Q: What does HSE give for Cu2InAlSe2S2 (space group P1)?
A: The calculated least direct gap is 1.73 eV and the calculated band gap with spin-orbit coupling is 1.71 eV.

As measured, CuTeCl (I41/amd) has an optical gap of 1.4 eV (single crystal, 298 K, spectral reflectance).
Task: estimate the HSE result for CuTeCl (space group Ibca).
Answer: calculated least direct gap 1.21 eV and calculated band gap with spin-orbit coupling 1.16 eV

Task: estimate the HSE06+D3 result for C₂₈H₃₀O₂N₈Se₈S₄ (space group P1̄).
Answer: calculated least direct gap 2.34 eV, density 2.20 g/cm³ and energy above competing phases 304 meV/atom

Task: estimate the HSE result for Cu₂Mn₃Se₄ (space group P4̄3m).
Answer: calculated least direct gap 1.77 eV

Q: What does HSE give for MgSc₂ON₂ (space group P2₁/m)?
A: The calculated least direct gap is 2.46 eV.

Q: What does HSE give for cesium perchlorate (space group P4/ncc)?
A: The calculated least direct gap is 7.80 eV.

Q: What does r²SCANh give for BaSrLuBiO6 (space group Pc)?
A: The calculated least direct gap is 3.61 eV, the density is 7.85 g/cm³ and the energy above competing phases is 13 meV/atom.

Q: What does HSE give for Ge₂ClF₃ (space group P2₁3)?
A: The calculated least direct gap is 5.02 eV.

Task: estimate the r²SCAN result for Ba₂(C₂O₄)(O₂) (space group C2/m).
Answer: calculated least direct gap 2.79 eV

Task: estimate the HSE result for lead molybdate (space group P2/c).
Answer: calculated least direct gap 2.88 eV

Task: estimate the HSE result for Al₂WO₆ (space group P3̄1m).
Answer: calculated least direct gap 4.36 eV, density 6.66 g/cm³ and energy above competing phases 71 meV/atom

Q: What does HSEsol give for GeSe₂S (space group Pna2₁)?
A: The calculated least direct gap is 2.54 eV, the density is 4.19 g/cm³ and the energy above competing phases is 28 meV/atom.